Simulation summary

According to DFT-r2SCAN, a H interstitial in low quartz (SiO2) (charge state +1) (remark: such values missed their lab check; the frozen core may make Si's shifts 10 to 20% too large) has an initial-state Si 2p binding-energy shift from the perfect crystal (mean over 2 atoms 2.3 Å from the defect's centre) of 1.73 eV and an initial-state Si 2p binding-energy shift from the perfect crystal (mean over 2 atoms 2.9 Å from the defect's centre) of 0.94 eV.
According to transition-state theory on RPBE//r²SCAN+rVV10, the reaction PH2* + H* → PH* + H2(g) (elimination from an adsorbed fragment; the group's H leaves with the other site's H) at the two atoms of one dimer (Ge-PH2 and Ge-H) on otherwise H-saturated Si(001)(2×1) (2.36 nm² simulation cell) (remark: not checked against measurements; a spin crossing wasn't calculated) has a log10 of the rate constant of crossing the barrier in s⁻¹ (400 °C) of 0.1, a log10 of the rate constant of crossing the barrier in s⁻¹ (600 °C) of 3.4, a log10 of the rate constant of crossing the barrier in s⁻¹ (800 °C) of 5.4 and a log10 of the rate constant of crossing the barrier in s⁻¹ (1000 °C) of 6.8.
According to transition-state theory on optB88-vdW//r²SCAN+rVV10, the reaction [C5H13O2Si]* + Ru(tmm)(CO)3 → [C5H13O2Si]Ru(tmm)(CO)2* + CO (Ru(tmm)(CO)3 = tricarbonyl(trimethylenemethane)ruthenium) at a full inhibitor layer of trimethoxy(propyl)silane (bound by Si(nPr)(OMe)3 + H* → SiC5H13O2* + CH4O; 1.6 per nm²), less one molecule per cell, on amorphous Ta2O5 with 4.7 OH per nm² (1.27 nm² cell, gas at 10 Pa) (remark: not checked against measurements; an unconfirmed saddle; one patch of a glass that a learned potential made; the slab has a lower form; with estimated vibrations) has a log10 of the rate constant of the reaction from the adsorbed state in s⁻¹ (250 °C) of -5.4.
According to r²SCAN on r²SCAN+rVV10 geometries, an O atom (in O2; bonded to O, and to Ir of the surface) of reacted O3 (split into O2 (on Ir) and O (on Ir)) on bare Ir(111) (coverage 0.98 per nm²) (remark: other products may be lower) has a Bader charge of O (ground state) of -0.37 e, a Bader charge of O (with the core hole, counting its charge) of -0.30 e and an adsorbate's gain of Bader electrons with the core hole (which overstates the charge transfer) of 0.85.
At the RPBE on rescaled r²SCAN geometries level, a free-standing 0.63 nm thick (100) film of Mo (space group Im-3m) (4 atomic layers, with 10.1 H atoms/nm² adsorbed in an ordered layer on the top face, 300 K, current along [011]) (remark: not checked against measurements) shows a ballistic conductance per width (Fermi level shifted by -0.2 eV) of 9.48 G₀/nm, a ballistic conductance per width (Fermi level shifted by -0.1 eV) of 8.75 G₀/nm, a ballistic conductance per width (Fermi level shifted by +0.1 eV) of 7.84 G₀/nm and a ballistic conductance per width (Fermi level shifted by +0.2 eV) of 7.09 G₀/nm.
At the PBEsol ΔSCF on r²SCAN+rVV10 geometries level, a C atom (in C2H5Zn; bonded to 3 H and C) of the adsorbed product of the step O-H* + ZnEt2 → O-ZnEt* + C2H6 on a-InGaZnO4 (6.9 OH/nm²) (surface coverage 0.86 nm⁻²) (remark: not checked against measurements; one small patch, and a learned potential made the glass; the surface is metastable, as it has a lower form; the product may have lower forms) shows a core-level C 1s binding-energy shift (relative to C bonded to 3 H and C in gaseous ZnEt2) of -1.03 eV.
At the r²SCAN ΔSCF on r²SCAN+rVV10 geometries level, an S atom (in F3S; bonded to 3 F, and to Ru of the surface) of reacted SF4 (split into F3S (on Ru) and F (on Ru)) on Ru(0001), with a quarter layer of O in hcp hollows (2×2) (coverage 0.99 per nm²) (remark: its lab check passed, but had no case like this; other products may be lower) shows a core-level S 2p3/2 binding energy (from the Fermi level, calibrated to one measured line) of 167.16 eV.
According to r²SCAN-D4//ωB97X-D3(BJ), the gas-phase dissociative electron attachment e⁻ + InMe(NEtMe) → InMe + NEtMe⁻ (remark: not checked against measurements) has a thermochemical threshold energy at 0 K of 0.56 eV.
According to DD-r²SCAN, Cu replacing Si in sinoite (Si2N2O) (most stable configuration of each charge state) (remark: the supercell may bias an open shell's anisotropy; not checked against measurements) has a slope of the formation energy with tensile biaxial strain in the (001) plane (charge -1, Fermi level at the valence band top) of -147 meV/% and a slope of the formation energy with tensile strain under uniaxial stress along [100] (charge -1, Fermi level at the valence band top) of -100 meV/%.
At the LDA on r²SCAN+rVV10 geometries level, a shorted capacitor of polar (Pca21) Hf0.5Zr0.5O2 (111) between Rh(111) electrodes (6 cation planes thick, ordered alloy, fcc Rh strained to fit the film, abrupt single-domain model, polarization counted from cubic fluorite, polarized from bottom to top, with one O vacancy just under cation plane 6 from the bottom (by its place in the cubic fluorite), on a site that is threefold in the bulk, one per 45 Å², neutral cell) (remark: not checked against measurements) shows a vacancy formation energy (relative to O2 at 0 K, uncorrected) of 4.76 eV.
At the transition-state theory on HSE06-D3(BJ)//r²SCAN+rVV10 level, the reaction C (second layer) + Si (top layer) → C (top layer) + Si (second layer) (direct exchange between the top two layers; the two bonded atoms swap places directly, with no adatom or vacancy to help) on H-covered Si(001)-2×1, strained by +3.0% in its plane (2.51 nm² cell) (remark: not checked against measurements; a spin crossing wasn't calculated; a structure isn't fully relaxed; its electronic state is in doubt) shows a log10 of the rate constant of crossing the barrier in s⁻¹ (400 °C) of -6.2, a log10 of the rate constant of crossing the barrier in s⁻¹ (600 °C) of -1.6, a log10 of the rate constant of crossing the barrier in s⁻¹ (800 °C) of 1.2 and a log10 of the rate constant of crossing the barrier in s⁻¹ (1000 °C) of 3.1.
At the DFT-PBEsol level, wurtzite Ga0.75Sc0.25N with Y on 2.08% of the cation sites (stress-free, one quasi-random Ga35Sc12YN48 cell) (remark: not checked against measurements) shows a static permittivity perpendicular to c (at fixed strain) of 11.13 and a static permittivity along c (at fixed strain) of 13.52.
According to DD-PBE0 on HSE06 geometries, Ga at a substitutional site next to B at a substitutional site in c-Si (charge -1, spin 1/2, about C3v symmetry, nucleus: Si with 1 B at 2.05 Å and 3 Si at 2.39 to 2.40 Å, 2.05 Å from the atom with the most spin, mean of 3 alike) (remark: probably depends on the cell's size; rough, as it's sensitive to the k-mesh; the isotropic part lacks core polarization) has an isotropic ²⁹Si hyperfine coupling a of 7.11 MHz and an axial ²⁹Si hyperfine coupling b (A∥ = a + 2b) of -1.46 MHz.
According to rev-vdW-DF2, an adlayer of atomic Si on Rh(111) (1.01 nm² cell) has a work function (13.9 per nm²) of 4.93 eV, a mean Bader charge per adsorbate (13.9 per nm²) of 0.42 e, a work function (15.9 per nm²) of 5.14 eV and a mean Bader charge per adsorbate (15.9 per nm²) of 0.39 e.
At the a collision-limit estimate on ωB97M-V//PBE0-D3(BJ) level, the gas-phase reaction Hf(NMe2)2(OiPr)2 → Hf(NMe2)2(OiPr) + OiPr (remark: not checked against measurements) shows a log10 of an upper bound on the high-pressure rate constant in s⁻¹ (200 °C) of -36.7, a log10 of an upper bound on the high-pressure rate constant in s⁻¹ (300 °C) of -26.9 and a log10 of an upper bound on the high-pressure rate constant in s⁻¹ (400 °C) of -19.9.
According to LC-ωPBE-D3(BJ)/SMD//B3LYP-D4, the aqueous cleavage of the Si-Si bond of SiH3-SiH3 (a cluster model of silicon) by water (helped by HF) (3 additional explicit water molecules, 1 M etchant, direct pathway without adduct formation) (remark: this method missed its lab check; the change with temperature is unreliable) has a log10 of the Eyring rate per bond in s⁻¹ (80 °C, 1 mol/L of etchant) of -10.7.